Computed values

crystal	space group	case	functional	defect formation energy [eV]
In<sub>2</sub>Ga<sub>2</sub>SSe<sub>3</sub>	No. 156	neutral Vac<sub>Se</sub> (site 3 of 3), 32-atom supercell, referenced to the pure elements	PBE+D3(BJ)	3.02